compound	method	remark	standard deviation over sites at the top of the valence band of the transition level (+2/0) [eV]	standard deviation over sites at the top of the valence band of the transition level above valence band (+2/0) [eV]
self-trapped holes (a peroxide at charge +2) in amorphous In-Ga-Zn oxide (In:Ga:Zn = 1:1:2)	DFT (r2SCAN)	a learned potential made the glass; not checked against measurements, and a related check on crystals missed	0.09	0.09
defect of charge +2 consisting of holes self-trapped as a peroxide in an amorphous oxide of indium, gallium and zinc in the atomic ratio 2:1:1	HISS	a learned potential made the glass; not checked against measurements, and a related check on crystals missed	0.19	0.12
defect of charge +2 consisting of holes self-trapped as a peroxide in an amorphous oxide of indium, gallium and zinc in the atomic ratio 3:2:1	DD-PBE0	a learned potential made the glass; not checked against measurements, and a related check on crystals missed	0.17	0.17
self-trapped holes (a peroxide at charge +2) in amorphous In-Ga oxide (In:Ga = 1:2)	hybrid DFT (HSE06)	a learned potential made the glass; not checked against measurements, and a related check on crystals missed	0.20	0.14